Q: What does r2SCAN-D4/SMD//B3LYP-D4 give for Si–F bond cleavage in Si(OH)3-F via acid hydrolysis with H3O⁺ in water (3 further explicit waters, etchant at 1 mol/L, associative path) (remark: this method missed its lab check; probably too high, as the hydronium must stay beside the bond)?
A: The ΔG‡(25 °C, largest rise from reactants or any earlier minimum) is 90.5 kJ/mol and the log10 of the Eyring rate constant per bond (s⁻¹) at 25 °C and 1 M etchant is -3.1.

Q: What does DLPNO-CCSD(T)/CBS//B3LYP-D4 plus ωB97M-V/SMD solvation give for the aqueous cleavage of the Si-N bond of SiF3-NHSiH3 (a cluster model of silicon nitride) by NH2OH (by its O) (3 further explicit waters, etchant at 1 mol/L, associative path) (remark: this method missed its lab check; another path, with a much lower barrier, may be taken instead; ωB97M-V's Si-N barriers are far below those from measured etch rates)?
A: The ΔG‡(25 °C, largest rise from reactants or any earlier minimum) is 39.2 kJ/mol and the log10 of the Eyring rate constant per bond (s⁻¹) at 25 °C and 1 M etchant is 5.9.

Task: estimate the ωB97M-V/C-PCM//B3LYP-D4 result for the aqueous oxidation of the In-As bond of InCl2(H2O)-AsH2 (a cluster model of InAs) by H2O2 (3 further explicit waters, etchant at 1 mol/L, an alternative to the lowest path found, multistep oxidation) (remark: this method missed its lab check; rough, as a constrained structure stands in for a saddle; probably too high, as this functional overestimates saddles with a long O-O bond; the metal has fewer neighbors than in many solids, so may react far more easily than its film; the metal may hold too few waters; ωB97M-V's barriers on metals are below measured ones).
Answer: ΔG‡(25 °C, largest rise from reactants or any earlier minimum) 133.4 kJ/mol

Q: What does r2SCAN-D4/SMD//B3LYP-D4 give for the aqueous cleavage of the Ga-N bond of [Ga(OH)3-NH2]⁻ (a cluster model of GaN in an alkali) by H2O2 (keeping its O-O bond) (3 further explicit waters, etchant at 1 mol/L, a path on which the metal first binds the new group) (remark: this method missed its lab check; the metal has fewer neighbors than in many solids, so may react far more easily than its film; the metal may hold too few waters; ωB97M-V's barriers on metals are below measured ones)?
A: The ΔG‡(25 °C, largest rise from reactants or any earlier minimum) is 29.7 kJ/mol and the log10 of the Eyring rate constant per bond (s⁻¹) at 25 °C and 1 M etchant is 7.6.

Q: What does ωB97M-V/SMD//B3LYP-D4 give for the aqueous cleavage of the Si-Si bond of SiF-Si across the dimer of a nine-atom cage cut from Si(100) and capped with H (a cluster model of silicon) by HF (3 further explicit waters, etchant at 1 mol/L, associative path) (remark: this method missed its lab check)?
A: The ΔG‡(25 °C, largest rise from reactants or any earlier minimum) is 66.5 kJ/mol, the log10 of the Eyring rate constant per bond (s⁻¹) at 25 °C and 1 M etchant is 1.2 and the common logarithm of the per-bond second-order rate constant k2 in L mol⁻¹ s⁻¹ (Eyring theory, 25 °C, infinite dilution) is 1.2.

Q: What does ωB97M-V/SMD//B3LYP-D4 give for Ge–N bond scission by HF(aq) in the Ge(OH)3-NHGe(OH)3 cluster model of an oxidized Ge nitride surface (3 further explicit waters, etchant at 1 mol/L, an alternative to the lowest path found, associative path) (remark: this method missed its lab check)?
A: The ΔG‡(25 °C, largest rise from reactants or any earlier minimum) is 35.6 kJ/mol.

Q: What does ωB97M-V/C-PCM//B3LYP-D4 give for the aqueous cleavage of the B-O bond of [B(OH)F2-OSiH3]⁻ (a cluster model of borosilicate glass) by water (helped by H3PO4) (3 further explicit waters, etchant at 1 mol/L, dissociative path) (remark: this method missed its lab check)?
A: The ΔG‡(25 °C, largest rise from reactants or any earlier minimum) is 72.3 kJ/mol and the log10 of the Eyring rate constant per bond (s⁻¹) at 25 °C and 1 M etchant is 0.1.

Task: estimate the ωB97M-V/SMD//B3LYP-D4 result for aqueous-phase silicon–oxygen bond scission by HF in silicon oxynitride modeled as the SiF3-OSi(NH2)3 cluster (3 further explicit waters, etchant at 1 mol/L, associative path) (remark: this method missed its lab check).
Answer: ΔG‡(25 °C, largest rise from reactants or any earlier minimum, incl. off-path) 33.6 kJ/mol and log10 of the Eyring rate constant per bond (s⁻¹) at 25 °C and 1 M etchant 6.9

Task: estimate the LC-ωPBE-D3(BJ)/SMD//B3LYP-D4 result for the aqueous cleavage of the Ge-Ge bond of GeH(GeH3)(OH)-GeH3 (a cluster model of germanium) by HF (3 further explicit waters, etchant at 1 mol/L, direct path with no adduct) (remark: this method missed its lab check; ωB97M-V's barriers for Ge and SiGe are far above those from measured etch rates).
Answer: ΔG‡(25 °C, largest rise from reactants or any earlier minimum) 148.9 kJ/mol and log10 of the Eyring rate constant per bond (s⁻¹) at 25 °C and 1 M etchant -13.3

Task: estimate the ωB97M-V/C-PCM//B3LYP-D4 result for the aqueous cleavage of the Si-F bond of Si(OSiH3)(OH)2-F (a cluster model of fluorinated SiO2) by acid hydrolysis with H3O⁺ (3 further explicit waters, etchant at 1 mol/L, associative path) (remark: this method missed its lab check; probably too high, as the hydronium must stay beside the bond).
Answer: ΔG‡(25 °C, largest rise from reactants or any earlier minimum) 114.0 kJ/mol and log10 of the Eyring rate constant per bond (s⁻¹) at 25 °C and 1 M etchant -7.2

Q: What does ωB97M-V/C-PCM//B3LYP-D4 give for the wet-etch reaction in which HF in water breaks the Si-Si bond of silicon modeled as a Si(OH)2F-SiH3 cluster (3 further explicit waters, etchant at 1 mol/L, associative path) (remark: this method missed its lab check)?
A: The ΔG‡(25 °C, largest rise from reactants or any earlier minimum) is 91.3 kJ/mol and the log10 of the Eyring rate constant per bond (s⁻¹) at 25 °C and 1 M etchant is -3.2.

Q: What does DLPNO-CCSD(T)/CBS//B3LYP-D4 plus ωB97M-V/SMD solvation give for the aqueous cleavage of the Si-F bond of Si(OSiH3)3-F (a cluster model of fluorinated SiO2) by water (3 further explicit waters, in pure water, associative path) (remark: this method missed its lab check)?
A: The ΔG‡(25 °C, largest rise from reactants or any earlier minimum) is 85.2 kJ/mol and the log10 of the Eyring rate constant per bond (s⁻¹) in pure water at 25 °C is -2.1.

Task: estimate the r2SCAN-D4/SMD//B3LYP-D4 result for the aqueous cleavage of the Si-H bond of Si(GeH3)(OH)2-H (a cluster model of SiGe) by HF (3 further explicit waters, etchant at 1 mol/L, an alternative to the lowest path found, associative path) (remark: this method missed its lab check; a structure keeps a stray imaginary mode).
Answer: ΔG‡(25 °C, largest rise from reactants or any earlier minimum) 51.1 kJ/mol

Q: What does ωB97M-V/C-PCM//B3LYP-D4 give for the aqueous cleavage of the Si-H bond of Si(GeH3)F2-H (a cluster model of SiGe) by HF2⁻ (3 further explicit waters, etchant at 1 mol/L, associative path) (remark: this method missed its lab check)?
A: The ΔG‡(25 °C, largest rise from reactants or any earlier minimum) is 28.9 kJ/mol and the log10 of the Eyring rate constant per bond (s⁻¹) at 25 °C and 1 M etchant is 7.7.

Task: estimate the LC-ωPBE-D3(BJ)/SMD//B3LYP-D4 result for the oxidation by H2O2(aq) combined with H3O⁺ of the indium-phosphorus bond in the In(OH)2(H2O)-PH2 cluster used to model InP (3 further explicit waters, etchant at 1 mol/L, its parts already together, multistep oxidation) (remark: this method missed its lab check; the metal has fewer neighbors than in many solids, so may react far more easily than its film; the metal may hold too few waters; ωB97M-V's barriers on metals are below measured ones).
Answer: ΔG‡(25 °C, largest rise from reactants or any earlier minimum, incl. off-path) 128.5 kJ/mol and decadic logarithm of the Eyring–Polanyi rate per bond in s⁻¹ at 25 °C with the pre-formed etchant complex at 1 mol dm⁻³ -9.7

Q: What does ωB97M-V/C-PCM//B3LYP-D4 give for the aqueous cleavage of the Si-O bond of Si(NH2)(OH)2-OSiH3 (a cluster model of silicon oxynitride) by water (helped by H3PO4) (3 further explicit waters, etchant at 1 mol/L, associative path) (remark: this method missed its lab check; probably overstates the barrier, as another protonated group would leave first)?
A: The ΔG‡(25 °C, largest rise from reactants or any earlier minimum, incl. off-path) is 53.8 kJ/mol and the log10 of the Eyring rate constant per bond (s⁻¹) at 25 °C and 1 M etchant is 3.4.

Task: estimate the LC-ωPBE-D3(BJ)/SMD//B3LYP-D4 result for the aqueous cleavage of the Si-O bond of Si(CH2Cl)(OH)2-OSiH3 (a cluster model of a low-k film or a silane's monolayer) by HF with H3O⁺ (3 further explicit waters, etchant at 1 mol/L, its parts already together, a second alternative to the lowest path found, associative path) (remark: this method missed its lab check; the vibrations don't confirm a saddle).
Answer: ΔG‡(25 °C, largest rise from reactants or any earlier minimum) 81.2 kJ/mol

Q: What does ωB97M-V/SMD//B3LYP-D4 give for the aqueous cleavage of the Si-Si bond of Si(SiH3)(NH2)(OH)-SiH3 (a cluster model of silicon with nitrogen) by water (3 further explicit waters, in pure water, associative path) (remark: this method missed its lab check)?
A: The ΔG‡(25 °C, largest rise from reactants or any earlier minimum) is 72.7 kJ/mol and the log10 of the Eyring rate constant per bond (s⁻¹) in pure water at 25 °C is 0.1.

Task: estimate the LC-ωPBE-D3(BJ)/SMD//B3LYP-D4 result for the aqueous cleavage of the Si-O bond of SiF3-OAs(OH)2 (a cluster model of arsenic-doped oxide) by HF with H3O⁺ (3 further explicit waters, etchant at 1 mol/L, its parts already together, associative path) (remark: this method missed its lab check).
Answer: ΔG‡(25 °C, largest rise from reactants or any earlier minimum) 36.6 kJ/mol and decadic logarithm of the Eyring–Polanyi rate per bond in s⁻¹ at 25 °C with the pre-formed etchant complex at 1 mol dm⁻³ 6.4

Q: What does LC-ωPBE-D3(BJ)/SMD//B3LYP-D4 give for Ga–N bond cleavage in Ga(OH)2(H2O)-NHGa(OH)2(H2O) (a cluster model of GaN) by OH⁻ in aqueous solution (3 further explicit waters, etchant at 1 mol/L, hydrolysis) (remark: this method missed its lab check; the metal has fewer neighbors than in many solids, so may react far more easily than its film; the metal may hold too few waters; ωB97M-V's barriers on metals are below measured ones; forms with a further bridge, which can be much lower, were left out)?
A: The ΔG‡(25 °C, largest rise from reactants or any earlier minimum) is 67.2 kJ/mol and the log10 of the Eyring rate constant per bond (s⁻¹) at 25 °C and 1 M etchant is 1.0.

Task: estimate the ωB97M-V/SMD//B3LYP-D4 result for the aqueous cleavage of the Si-O bond of Si(CH3)(OH)2-OSiH3 (a cluster model of a low-k organosilicate) by water (helped by H2PO4⁻) (3 further explicit waters, etchant at 1 mol/L, associative path) (remark: this method missed its lab check).
Answer: ΔG‡(25 °C, largest rise from reactants or any earlier minimum) 81.7 kJ/mol, log10 of the Eyring rate constant per bond (s⁻¹) at 25 °C and 1 M etchant -1.5 and common logarithm of the per-bond second-order rate constant k2 in L mol⁻¹ s⁻¹ (Eyring theory, 25 °C, infinite dilution) -1.5

Q: What does ωB97M-V/SMD//B3LYP-D4 give for the Si–C bond-breaking reaction of Si(OH)3-CH2SiH3 (a cluster modeling SiC or SiCO) with F⁻ in water (3 further explicit waters, etchant at 1 mol/L, associative path) (remark: this method missed its lab check)?
A: The ΔG‡(25 °C, largest rise from reactants or any earlier minimum) is 136.3 kJ/mol, the log10 of the Eyring rate constant per bond (s⁻¹) at 25 °C and 1 M etchant is -11.1 and the common logarithm of the per-bond second-order rate constant k2 in L mol⁻¹ s⁻¹ (Eyring theory, 25 °C, infinite dilution) is -11.1.

Q: What does PBE0-D3(BJ)/SMD//B3LYP-D4 give for the HF-assisted hydrolysis of the Si–Si bond in the silicon cluster model Si(OH)3-SiH3 in aqueous solution (3 further explicit waters, etchant at 1 mol/L, an alternative to the lowest path found, associative path) (remark: this method missed its lab check; a structure keeps a stray imaginary mode)?
A: The ΔG‡(25 °C, largest rise from reactants or any earlier minimum) is 107.0 kJ/mol.

Q: What does ωB97M-V/C-PCM//B3LYP-D4 give for the aqueous cleavage of the Si-O bond of C6H18O3Si3 (SMILES C[Si]1(C)O[Si](C)(C)[O:2][Si:1](C)(C)O1, between its mapped atoms) by acid hydrolysis with H3O⁺ (3 further explicit waters, etchant at 1 mol/L, an alternative to the lowest path found, associative path) (remark: this method missed its lab check; probably too high, as the hydronium must stay beside the bond)?
A: The ΔG‡(25 °C, largest rise from reactants or any earlier minimum) is 93.9 kJ/mol.

Q: What does ωB97M-V/C-PCM//B3LYP-D4 give for Ti-N cleavage by aqueous HF2⁻ etchant on surface-oxidized Ti nitride (surface cluster model Ti(OH)3-NH2) (3 further explicit waters, etchant at 1 mol/L, a path on which the metal first binds the new group) (remark: this method missed its lab check; the metal has fewer neighbors than in many solids, so may react far more easily than its film; the metal may hold too few waters; ωB97M-V's barriers on metals are below measured ones)?
A: The ΔG‡(25 °C, largest rise from reactants or any earlier minimum) is 17.1 kJ/mol and the log10 of the Eyring rate constant per bond (s⁻¹) at 25 °C and 1 M etchant is 9.8.

Task: estimate the LC-ωPBE-D3(BJ)/SMD//B3LYP-D4 result for Ge–Ge bond rupture on HF2⁻ attack in aqueous medium (germanium represented by the cluster Ge(GeH3)F2–GeH3) (3 further explicit waters, etchant at 1 mol/L, an alternative to the lowest path found, associative path) (remark: this method missed its lab check; rough, as a constrained structure stands in for a saddle; ωB97M-V's barriers for Ge and SiGe are far above those from measured etch rates).
Answer: ΔG‡(25 °C, largest rise from reactants or any earlier minimum) 157.6 kJ/mol

Q: What does PBE0-D3(BJ)/SMD//B3LYP-D4 give for HF-induced splitting of Si(NH2)3-NHBH2 (SiBN model cluster) at its Si–N bond under aqueous conditions (3 further explicit waters, etchant at 1 mol/L, associative path) (remark: this method missed its lab check; probably overstates the barrier, as another protonated group would leave first; ωB97M-V's Si-N barriers are far below those from measured etch rates)?
A: The ΔG‡(25 °C, largest rise from reactants or any earlier minimum, incl. off-path) is 95.2 kJ/mol and the log10 of the Eyring rate constant per bond (s⁻¹) at 25 °C and 1 M etchant is -3.9.

Q: What does PBE0-D3(BJ)/SMD//B3LYP-D4 give for Si(GeH3)2(OH)–GeH3 + H2O (aqueous Si–Ge cleavage, SiGe cluster model) (3 further explicit waters, in pure water, an alternative to the lowest path found, direct path with no adduct) (remark: this method missed its lab check; ωB97M-V's barriers for Ge and SiGe are far above those from measured etch rates)?
A: The ΔG‡(25 °C, largest rise from reactants or any earlier minimum) is 91.6 kJ/mol.

Task: estimate the LC-ωPBE-D3(BJ)/SMD//B3LYP-D4 result for the aqueous cleavage of the Si-O bond of Si(OPO(OH)2)(OSiH3)2-OSiH3 (a cluster model of SiO2) by HF (3 further explicit waters, etchant at 1 mol/L, associative path) (remark: this method missed its lab check).
Answer: ΔG‡(25 °C, largest rise from reactants or any earlier minimum) 39.4 kJ/mol and log10 of the Eyring rate constant per bond (s⁻¹) at 25 °C and 1 M etchant 5.9

Q: What does PBE0-D3(BJ)/SMD//B3LYP-D4 give for the aqueous cleavage of the Si-O bond of SiF3-OSi(OH)3 (a cluster model of SiO2) by OH⁻ (3 further explicit waters, etchant at 1 mol/L, associative path) (remark: this method missed its lab check)?
A: The ΔG‡(25 °C, largest rise from reactants or any earlier minimum) is 68.9 kJ/mol and the log10 of the Eyring rate constant per bond (s⁻¹) at 25 °C and 1 M etchant is 0.7.

Q: What does PBE0-D3(BJ)/SMD//B3LYP-D4 give for the aqueous cleavage of the Si-O bond of SiH3-OH by F⁻ (3 further explicit waters, etchant at 1 mol/L, associative path) (remark: this method missed its lab check; rough, as its top isn't a saddle)?
A: The ΔG‡(25 °C, largest rise from reactants or any earlier minimum) is 80.8 kJ/mol and the log10 of the Eyring rate constant per bond (s⁻¹) at 25 °C and 1 M etchant is -1.4.

Q: What does LC-ωPBE-D3(BJ)/SMD//B3LYP-D4 give for aqueous-phase Ge–H bond breaking by the OH⁻ ion in GeH(GeH3)2-H (a molecular model of germanium) (4 further explicit waters, etchant at 1 mol/L, direct path with no adduct) (remark: this method missed its lab check; ωB97M-V's barriers for Ge and SiGe are far above those from measured etch rates)?
A: The ΔG‡(25 °C, largest rise from reactants or any earlier minimum) is 123.8 kJ/mol and the log10 of the Eyring rate constant per bond (s⁻¹) at 25 °C and 1 M etchant is -8.9.